An O atom (bonded to 3 Ga; 2.98 Å from the defect) at an O vacancy holding two H (charge +2; as one H on metal and a hydroxyl; the missing O was bonded to 2 Ga and 2 Zn; nearest metals Ga at 1.8 Å, Zn at 2.2 Å, Ga at 2.3 Å, Zn at 2.5 Å and Ga at 3.2 Å) in amorphous Ga-Zn oxide (Ga:Zn = 5:1) was studied in r²SCAN (remark: such values missed their lab check; a learned potential made the glass; the sign means little, as η is near 1), where its C_Q(¹⁷O) equals 5.32 MHz and its quadrupolar asymmetry parameter ηQ equals 0.96.

Ru in P63/mmc (in biaxial tension in (0001), equal strains in the plane, free along its normal) was studied in GGA-PBEsol (remark: not checked against measurements), where its biaxial σ_ideal (true stress, first peak) equals 38.4 GPa and its biaxial engineering strain at peak stress equals 13 %.

Within rev-vdW-DF2, splitting of cyclo[CH(SiI3)CHCHCHCH]* into cyclopentadienyl* and SiI3* on CsCl-type RuSi(110) with mixed Ru/Si termination (remark: not checked against measurements) is found to have a reaction energy at infinite separation of the adsorbed species of -1.56 eV.

the CH3⁺ + CH3CF2 + 2e⁻ fragmentation channel of gas-phase CH3CF2CH3 under electron impact (parent molecule: 2,2-difluoropropane) was studied in r2SCAN-D4//ωB97X-D3(BJ), where its thermochemical onset at 0 K equals 13.84 eV.

(ethylcyclopentadienyl)(pyrrolyl)ruthenium adsorbed on a full inhibitor layer of acetic acid (bound by AcOH + OH* → C2H3O2* + H2O; 3.4 per nm²) on amorphous SiO2 surface bearing 4.1 OH groups per nm² (1.45 nm² supercell) was studied in HSE06-D3(BJ)//r2SCAN+rVV10 (remark: not checked against measurements; one patch of a glass that a learned potential made; the slab has a lower form), where its energy of molecular adsorption, with negative values meaning bound equals -0.76 eV.

Within r2SCAN ΔSCF on r2SCAN+rVV10 geometries, a Cl atom (bonded to Si; one of 2 alike) of intact adsorbed SiCl4 on clean C54-TiSi2(001) (surface concentration Γ = 0.64 nm⁻²) (remark: its lab check passed, but had no case like this; the thin slab distorts; the surface is metastable, as it has a lower form; at best metastable, as a reacted form is lower; a charge-transfer final state, so the main line may lie higher) is found to have a Cl 2p3/2 binding energy (referenced to the Fermi level, calibrated to one measured line) of 201.15 eV.

Within PBEsol ΔSCF on HSE06 geometries, an O atom (bonded to 2 Si at 1.59 to 1.60 Å with an angle of 147°; 6.4 Å into the amorphous SiO2 from the interface) in a stack of amorphous La2O3 on an amorphous SiO2 substrate (remark: atoms' shifts narrowly missed their lab check; one small model of the interface; includes this model's interface dipole) is found to have an O 1s binding energy shift relative to the average inside the amorphous La2O3 of 3.59 eV, an O 1s BE shift due to initial-state effects, relative to the average BE inside the a-La2O3 layer of 1.42 eV and a core-hole screening contribution to the O 1s shift with respect to the average line in the interior of the amorphous La2O3 of 2.17 eV.

One N2 molecule in amorphous-phase HfO2 (deepest energy well in a single cell, centered 1.96 Å from the closest atom of the undisturbed matrix, with a closest contact of 2.23 Å between N and O) was studied in r2SCAN on r2SCAN+rVV10 geometries (remark: not checked against measurements; a learned potential made the glass; for the intact gas, which may also react with the glass), where its dissolution energy (referenced to the free gas, negative if favorable) equals 2.04 eV.

Within LAK on r2SCAN geometries, an In atom (bonded to 6 O; 2.68 Å from the defect) at interstitial H (charge -1; as a hydroxyl; nearest metals Ga at 2.3 Å, In at 2.7 Å, In at 2.7 Å, Zn at 3.1 Å and In at 3.2 Å) in amorphous oxide with a metal composition of In:Ga:Zn = 3:1:2 (remark: such values missed their lab check, which had only other elements; a learned potential made the glass; metals trap two of the electrons, and in HSE06 such forms are almost never as stable as charge +1; includes a lasting rearrangement of the glass) is found to have a ¹¹⁵In nuclear quadrupole coupling constant (C_Q) of 175 MHz.

Within scalar-relativistic Hartree-Fock, the isolated neutral Si–Tl diatomic system (lowest-lying state found, measured from the free-atom dissociation limit) (remark: not checked against measurements) is found to have an interaction energy at a separation of 0.6 Å of 935.0 eV, an interaction energy at a separation of 0.7 Å of 565.1 eV, an interaction energy at a separation of 0.8 Å of 352.6 eV and an interaction energy at a separation of 0.9 Å of 220.9 eV.

Within HSE, wurtzite AlN with a La cation site fraction of 25% and every dopant column along c fully occupied (fully relaxed Al36La12N48 supercell) (remark: the same calculation in r2SCAN+rVV10 missed its lab check) is found to have a squared thickness-mode coupling factor k_t² of 1.7 %.

Within PBEsol + non-self-consistent spin-orbit coupling on rescaled r2SCAN geometries, a freestanding 1.12 nm thick membrane with (10-10) surface orientation, made of palladium silicide (Pd2Si) in P-62m ([0001] transport at 300 K, 14 atomic layers, two Pd-terminated surfaces with an as-cut outer Pd–Si interlayer distance of 0.34 Å) (remark: not checked against measurements) is found to have a ballistic conductance per unit width for a Fermi level shift of -0.2 eV of 5.45 G₀/nm, a ballistic conductance per unit width for a Fermi level shift of -0.1 eV of 4.43 G₀/nm, a ballistic conductance per unit width for a Fermi level shift of +0.1 eV of 5.62 G₀/nm and a ballistic conductance per unit width for a Fermi level shift of +0.2 eV of 5.60 G₀/nm.

Within r²SCAN, Fe on Al's site at the top of the slip by 1/6[11-2] on (111) in Al in Fm-3m (remark: not checked against measurements; the reference site may not be converged) is found to have an E_seg at the site nearest the fault plane, negative for binding of 0.050 eV, a minimum segregation energy among sites near the fault, negative if attractive of -0.026 eV and a Δγ per 1% of sites (dilute random solution estimate) of 3.2 mJ/m².

the reaction Rh(C2H4)2(Cp)* → Rh(C2H4)(Cp)* + C2H4* on Al/Rh-terminated RhAl(110) was studied in harmonic transition-state theory on RPBE//rev-vdW-DF2 (remark: only an estimate, as no saddle converged), where its 300 °C reverse rate constant per site at unit coverages, log10(k/s⁻¹) equals -2.1 and its log10 γ at 300 °C, γ = reaction probability per gas-surface collision equals -16.5.

the gas-phase dissociative ionization e⁻ + SiBr(NMe2) → SiBr + NMe2⁺ + 2 e⁻ was studied in ωB97M-V//ωB97X-D3(BJ) (remark: not checked against measurements; a ground state's spin is unsure; the ion is taken intact, though it has a lower isomer), where its thermochemical onset at 0 K equals 12.85 eV.

An O atom (bonded to 1 In, 2 Ga and 1 Zn; to 1 In, 1 Ga and 1 Zn without the defect; 3.25 Å from the defect) at interstitial H (charge -1; as a hydroxyl; nearest metals Ga at 2.5 Å, In at 2.7 Å, Zn at 3.0 Å, In at 3.4 Å and In at 3.5 Å) in a-InGaZnO4 (cooling rate 270 K/ps) was studied in LAK on r2SCAN geometries (remark: such values missed their lab check; a learned potential made the glass; it may ionize in a larger cell; metals trap two of the electrons, and in HSE06 such forms are almost never as stable as charge +1), where its C_Q(¹⁷O) equals 4.41 MHz.

Within r2SCAN-D4/SMD//B3LYP-D4, the oxidation of the Si–Si bond in the silicon cluster model SiF3–Si(SiH3)3 by aqueous peracetic acid (stepwise oxidative pathway, 1 M etchant, 3 added explicit waters) (remark: this method missed its lab check; the change with temperature is unreliable) is found to have a log10 k (Eyring, per bond, k in s⁻¹, 80 °C, 1 M etchant) of 6.9.

Within r2SCAN-D4/SMD//B3LYP-D4 with no outer waters, the aqueous complexation reaction [Fe(H2O)6]2+ + C2H3N3 = [Fe(C2H3N3)(H2O)5]2+ + H2O (ligand, in any protonation state: 1,2,4-triazole) (remark: the same calculation in ωB97M-V/SMD missed its lab check; the method's mean absolute error on like measurements is 8.8 log units) is found to have a log10 of the association constant at 25 °C of 1.6.

Within RPBE on r2SCAN geometries, one impact of a neutral 25 eV F atom on bare W(110) (incident along the normal, aimed at a point 0.1 Å from the highest W atom, on a line that passes 0.10 Å from W at the top and 1.48 Å from W 2.1 Å below the top, slab at 0 K, at the moment of the greatest force on the projectile) (remark: not checked against measurements; the pseudopotentials make the closest collision's repulsion too high; one trajectory, not a mean) is found to have an E_pot relative to the resting slab plus the isolated projectile of 23.80 eV.

the reaction MoH2(EtCp)2* + H* → MoH2(EtCp)* + EtCpH* on Mo(110) (EtCpH: 1-ethylcyclopentadiene) was studied in harmonic transition-state theory on r2SCAN+rVV10//rev-vdW-DF2 (remark: the same calculation in rev-vdW-DF2 missed its lab check on barriers; a much lower path may exist; only an estimate, as no saddle converged), where its 200 °C forward rate constant per site at unit coverages, log10(k/s⁻¹) equals -14.4, its 300 °C forward rate constant per site at unit coverages, log10(k/s⁻¹) equals -9.5, its 400 °C forward rate constant per site at unit coverages, log10(k/s⁻¹) equals -6.1 and its 300 °C reverse rate constant per site at unit coverages, log10(k/s⁻¹) equals -5.5.

substitutional F at the O site in amorphous Ga2O3 (charge state +1, fluoride ion, F–Ga bond lengths 1.89, 2.07 and 2.34 Å) was studied in r²SCAN (remark: a learned potential made the glass; a lower form of another sort isn't counted), where its highest defect-mode frequency in the harmonic, fixed-host approximation equals 484 1/cm and its net Bader charge of that fluorine atom equals -0.80 e.

An Er-for-C substitution in 4H-silicon carbide in P63mc (substitutional site 2a, coordination number 4 with Si ligands, mean bond length at the site 1.89 Å) was studied in HSE (remark: the host's gap may be too narrow; not checked against measurements; 4f levels left out), where its transition level ε(+1/-1) measured from the VBM equals 2.55 eV and its transition level ε(+1/-1) measured down from the CBM equals 0.59 eV.

Within PBE0-D3(BJ)/SMD//B3LYP-D4, the aqueous cleavage of the Si-N bond of Si(OH)3-NHSiH3 (a cluster model of silicon nitride) by H2O2 (keeping its O-O bond) (3 further explicit waters, etchant at 1 mol/L, associative path) (remark: this method missed its lab check; ωB97M-V's Si-N barriers are far below those from measured etch rates) is found to have a Δ‡G at 25 °C (greatest increase from the reactants or any preceding local minimum) of 84.2 kJ mol⁻¹ and a log10 k (Eyring, per bond, k in s⁻¹, 25 °C, 1 M etchant) of -2.0.

Within B2GP-PLYP-D3(BJ)//ωB97X-D3(BJ), gaseous Pt(CO)4 (name: tetracarbonylplatinum) (remark: this method's mean absolute error is over its lab check's limit) is found to have an IP_ad of 8.51 eV.